Task: estimate the DFT-r2SCAN result for BiCsSTe (R3m, #160).
Answer: unit cell dimension a 4.399 Å and unit cell dimension c 25.63 Å

Q: What does rSCAN give for aluminum-site zinc (site 4 of 6) in Al3AsSb2 (Pm, #6) (1 in 12) (remark: doubtful: it includes the strain energy of another functional's geometry)?
A: The energy of substitution is 0.84 eV.